{"compound": "TaZr3C2", "space_group": "Pm", "method": "MACE-MPA-0 (machine-learned potential)", "remark": "doubtful: the cells may differ in a second way, such as a distortion that only some of them made, so their differences needn't come from the stated change", "E − E(P-3m1 ordering) [meV/atom]": -1.443}
{"compound": "ordered Hf0.25Zr0.75P", "space_group": "P3m1", "method": "MS0", "remark": "doubtful: it includes the strain energy of another functional's geometry", "E − E(P-3m1 ordering) [meV/atom]": -0.986}
{"compound": "FeMn", "space_group": "P-6m2", "system": "P-6m2 ordered phase, 56% dissimilar pairs", "method": "r2SCAN meta-GGA", "remark": "doubtful: the cells may be in different spin or electronic states, so their differences needn't come from the stated change", "E − E(P-3m1 ordering) [meV/atom]": 12.29}
{"compound": "ZrSi3S8", "space_group": "C2/m", "method": "r²SCAN+rVV10", "remark": "doubtful: it includes the strain energy of another functional's geometry", "E − E(P-3m1 ordering) [meV/atom]": 0.647}